First-principles data

## HfBeTl(010) [Cmcm]
r2SCAN+rVV10 results
surface energy: 0.97 J m-2

## K2TaNiSe4(10-1) [C2/c]
r2SCAN+rVV10 results
surface energy: 0.22 J m-2

## Mn5Fe(130) [Cmmm]
r²SCAN results
surface energy: 2.08 J m-2

## ordered Sr1.25Ca0.75Si(010) [Pm]
r²SCAN results
surface energy: 0.81 J m-2

## Ni7PtSi8(010) [P-1], non-spin-polarized
r2SCAN+rVV10 results
surface energy: 2.14 J m-2

## olivine-type Mg2SiS4(100)
r²SCAN results
surface energy: 0.46 J m-2

## Sc3Hf3N5(131) [Cm]
r²SCAN results
surface energy: 1.59 J m-2

## V3BO6(111) [Pnma]
r2SCAN+U results
surface energy: 1.55 J m-2

## GdCo3B2(10-10) [P6/mmm]
r²SCAN results
surface energy: 2.57 J m-2

## KSn3Te4(110) [Cmmm]
r2SCAN+rVV10 results
surface energy: 0.32 J m-2

## ZrSi26C27 [F-43m], (110) surface
r²SCAN results
surface energy: 2.98 J m-2

## TaNi2Al5(116) [I4/mmm], non-spin-polarized
r²SCAN results
surface energy: 1.76 J m-2

## Bi3InSn2Se8(20-1) [C2/m]
r2SCAN+rVV10 results
surface energy: 0.36 J m-2

## Cu2CdSnTe2S2(010) [Fmm2]
r²SCAN results
surface energy: 0.32 J m-2

## L12 Pt3Cu(221)
r2SCAN+rVV10 results
surface energy: 2.26 J m-2

## ScZr2Si2(211) [P4/mbm]
r²SCAN results
surface energy: 1.80 J m-2

## Ca4MgO5 [I4], (001) surface
r²SCAN results
surface energy: 0.77 J m-2

## Hf2Rh3Cd(10-10) [P-3m1]
r²SCAN results
surface energy: 1.85 J m-2

## HfNb2Re(011) [Immm]
r²SCAN results
surface energy: 2.62 J m-2

## Ag2ZnIn2S5(107) [I-42d]
r²SCAN results
remark: may be polar
surface energy: 0.53 J m-2

## ordered LiBr0.5Cl0.5(110) [P4/mmm]
r²SCAN results
surface energy: 0.15 J m-2

## chalcopyrite MgGeAs2(116)
r²SCAN results
surface energy: 0.74 J m-2

## SrGa4O7 [C2/c], (100) surface
r2SCAN+rVV10 results
remark: perhaps lowered by a distortion
surface energy: 1.19 J m-2

## ordered MgSnAs0.5P1.5(001) [C2]
r2SCAN+rVV10 results
surface energy: 0.93 J m-2

## Ag2Au5(31-2) [C2/c]
r²SCAN results
surface energy: 0.91 J m-2

## Zr2CoCuSn2(01-13) [P3m1]
r²SCAN results
surface energy: 1.68 J m-2

## CaTi2SnO6(210) [Pmc21]
r²SCAN results
surface energy: 0.85 J m-2

## AgBiS2(001) [Pnma]
r2SCAN+rVV10 results
surface energy: 0.38 J m-2

## SrAg9Zn2 [I41/amd], (101) surface
GGA-PBEsol results
surface energy: 1.00 J m-2

## GdNi4In(100) [F-43m]
r²SCAN results
surface energy: 1.64 J m-2

## La4Ni3Ir(001) [Pmm2], non-spin-polarized
r²SCAN results
surface energy: 0.62 J m-2

## Zr4GaC3(10-10) [P63/mmc]
GGA-PBEsol results
surface energy: 2.05 J m-2